First-principles data

1. clean germanium (001) 2×1 surface under an equibiaxial in-plane strain of −3.0%, neutral Si atom on Ge's site, 1.20 nm² cell: RPBE//r2SCAN+rVV10 (remark: r2SCAN+rVV10 missed its lab check) segregation energy from the ninth to the top atomic layer, negative if favourable 0.23 eV, ΔE(9→2), negative when favorable 0.02 eV, energy of the atom in the third layer between the dimer rows relative to the ninth layer 0.02 eV, segregation energy to the 3rd atomic layer from the 9th, under a dimer row (negative = energetically favored) -0.03 eV, ΔE_seg (L9 → L4, trough site between dimer rows), <0 favourable 0.04 eV, E_seg, 9th → 4th layer, under a dimer row (negative if favorable) -0.02 eV
2. Br-covered Si(001)-2×1, neutral P atom on Si's site, 2.36 nm² cell: rev-vdW-DF2//r2SCAN+rVV10 (remark: r2SCAN+rVV10 missed its lab check) segregation energy from the ninth to the top atomic layer, negative if favourable 0.53 eV, ΔE(9→2), negative when favorable -0.05 eV, energy of the atom in the third layer between the dimer rows relative to the ninth layer 0.20 eV, segregation energy to the 3rd atomic layer from the 9th, under a dimer row (negative = energetically favored) -0.10 eV, ΔE_seg (L9 → L4, trough site between dimer rows), <0 favourable 0.11 eV, E_seg, 9th → 4th layer, under a dimer row (negative if favorable) -0.10 eV
3. clean germanium (001) surface with a 2×1 reconstruction, neutral Sb atom on Ge's site, 1.28 nm² cell: rev-vdW-DF2//r2SCAN+rVV10 (remark: r2SCAN+rVV10 missed its lab check) segregation energy from the ninth to the top atomic layer, negative if favourable -1.01 eV, ΔE(9→2), negative when favorable -0.52 eV, energy of the atom in the third layer between the dimer rows relative to the ninth layer -0.33 eV, segregation energy to the 3rd atomic layer from the 9th, under a dimer row (negative = energetically favored) -0.33 eV, ΔE_seg (L9 → L4, trough site between dimer rows), <0 favourable -0.29 eV, E_seg, 9th → 4th layer, under a dimer row (negative if favorable) -0.26 eV